formula, space group, system, functional, remark, calculated energy band gap [eV], lab value
(110)-oriented CuIr surface, "P4/mmm, #123", d_slab = 3.8 Å, PBEsol, -, 0.00, -
Cs2AgBiI4Br2, I4/mmm, -, HSE06@PBE, -, 1.47, -
(11-20)-oriented α-NaFeO2-type HfSrN2 surface, -, d_slab = 4.9 Å, HSE06@PBE, -, 1.17, -
(100)-oriented HgCdTe2 surface, "Pmn21, #31", d_slab = 6.9 Å, PBEsol, -, 1.42, -
GaAl5As6, "P31m, #157", -, PBEsol, -, 1.27, -
Al6SbAs5, "P31m, #157", -, PBE0@PBE, -, 2.75, -
SnZnMgO4, "Imma, #74", -, HSE06@PBE, -, 2.80, -
Cd3SSeTe, "Imm2, #44", -, PBE+D3(BJ)+SOC, -, 0.22, -
GaIn3S4, "Cm, #8", -, HSE06@PBE, -, 1.54, -
(010)-oriented FeTeS surface, "P21/c, #14", d_slab = 5.9 Å, PBE, doubtful, 0.17, -
(11-20)-oriented CuLiCl2 surface, "P3m1, #156", d_slab = 7.8 Å, r2SCAN, -, 2.76, -
Cd2AsPO6, -, isolated sheet, HSE06, -, 2.86, -
zincblende BP, -, -, PBE+D3(BJ), -, 1.36, "band gap 2.02 eV (zinc blende, single crystal, 298 K, indirect, photo-emf at Au contact)"
MoYSe3, "P3m1, #156", -, rSCAN, -, 0.00, -
orthorhombic PtSi, Pnma, "(100) surface, 14.0 Å film", LDA, -, 0.00, "bulk PtSi (B31, Pnma): band gap 0 eV (a metal, no gap)"
AlGaSbAs, "R3m, #160", -, HSEsol, -, 1.05, -
MgAs2O6, "P42/mnm, #136", -, PBEsol, -, 0.68, -
(11-20)-oriented LaNaOSe surface, "R3m, #160", d_slab = 12.0 Å, HSE06@PBE, -, 2.62, -
TiAl2, I41/amd, "(001) surface, 12.0 Å film", PBE, -, 0.00, -
(110)-oriented NaCl-type HfC surface, -, d_slab = 8.1 Å, PBEsol, -, 0.00, -
Sb2STe2, "R3m, #160", "isolated sheet, layer count 1", HSE06@PBE, -, 1.21, -
Ga2InP2As, "Imm2, #44", -, revTPSS, -, 0.90, -
(11-20)-oriented Al2NP surface, "R-3m, #166", d_slab = 4.7 Å, r2SCAN, -, 0.00, -
W3Nb3C5, "Cm, #8", -, LDA, -, 0.00, -